{"formula": "hafnium palladium silicide (Hf2PdSi2)", "sg": "Immm, no. 71", "case": "at 1.5 GPa", "xc": "DFT-r2SCAN", "volume [Å³ per atom]": 16.3}
{"formula": "lithium silver indium sulfide (LiAgIn2S4)", "sg": "I-4, no. 82", "xc": "DFT-r2SCAN", "computed smallest direct gap [eV]": 1.746}
{"formula": "Nb2CSeTe", "sg": "Cm, no. 8", "xc": "HSE03", "computed band gap [eV]": 0.00}
{"formula": "zinc-blende ZnTe", "xc": "DFT-HSE06", "computed band gap [eV]": 2.24, "observed": "band gap 2.26 eV (bulk)"}